crystal  symmetry  functional  shear modulus [GPa]  Young's modulus [GPa]
Chevrel-phase MgMo₃Se₄  P1̄  DFT (r2SCAN)  35  88